gaseous CuCl(NCMe)⁺, doublet, cation of: (acetonitrile)chlorocopper by ωB97X-D3(BJ) -> Cu–Cl separation 2.045 Å, Cu–N separation 1.893 Å, Cl–Cu–N angle 165 deg
gas-phase protolysis Cu(acac)2 + HCl → Cu(acac)Cl + Hacac, Hacac: acetylacetone (enol), acac: acetylacetonate by ωB97X-D3(BJ) -> new Cu–Cl bond length in the first product 2.11 Å, Mayer's bond order for the new copper-chlorine bond in the first-listed product 1.03, q_Cu (Hirshfeld, product 1) 0.61 e, d(H–O) of the new bond in the second product 1.01 Å, Mayer bond order of the second product's new hydrogen–oxygen bond 0.86
CuCl + SiH2Cl2 → CuH + SiHCl3 (gas-phase ligand exchange) by ωB97X-D3(BJ) -> length of the first reactant's copper–chlorine bond undergoing reaction 2.08 Å, first-reactant Mayer bond order for the Cu–Cl bond that undergoes reaction 0.94, Hirshfeld stockholder charge of the first reactant's copper atom 0.42 e, d(Si–H) of the reacting bond in the second reactant 1.47 Å, Si–H Mayer bond order in the second reactant (reacting bond) 0.94, silicon partial charge in reactant 2 (Hirshfeld scheme) 0.35 e
reaction CuCl(g) + SiHCl3(g) → Cu(SiCl3)(g) + HCl(g) by ωB97X-D3(BJ) -> length of the first reactant's copper–chlorine bond undergoing reaction 2.08 Å, first-reactant Mayer bond order for the Cu–Cl bond that undergoes reaction 0.94, Hirshfeld stockholder charge of the first reactant's copper atom 0.42 e, d(H–Si) of the reacting bond in the second reactant 1.47 Å, H–Si Mayer bond order in the second reactant (reacting bond) 0.94
gas-phase ligand exchange Cu(acac)2 + AlCl3 → Cu(acac)Cl + Al(acac)Cl2, acac: acetylacetonate by ωB97X-D3(BJ) -> new Cu–Cl bond length in the first product 2.11 Å, Mayer's bond order for the new copper-chlorine bond in the first-listed product 1.03, q_Cu (Hirshfeld, product 1) 0.61 e, d(Al–O) of the new bond in the second product 1.80 Å, Mayer bond order of the second product's new aluminum–oxygen bond 1.56, Hirshfeld (stockholder) charge on the second product's Al atom 0.47 e
reactant complex of the gas-phase abstraction CuCl + CH3 → Cu + CH3Cl, spin doublet by ωB97X-D3(BJ) -> length of the Cu–Cl bond that is cleaved in the reaction 2.11 Å, Mayer bond order of the Cu–Cl bond broken in the reaction 0.98, C-Cl bond distance (bond that forms during the reaction) 3.85 Å, Mayer bond order of the C–Cl bond formed in the reaction 0.05
gas-phase protolysis Cu(hfac)(vtms) + HCl → Cu(vtms)Cl + Hhfac, Hhfac: hexafluoroacetylacetone (enol), hfac: hexafluoroacetylacetonate, vtms: vinyltrimethylsilane, SiC5H12 by ωB97X-D3(BJ) -> new Cu–Cl bond length in the first product 2.10 Å, Mayer's bond order for the new copper-chlorine bond in the first-listed product 0.94, q_Cu (Hirshfeld, product 1) 0.36 e, d(H–O) of the new bond in the second product 0.99 Å, Mayer bond order of the second product's new hydrogen–oxygen bond 0.88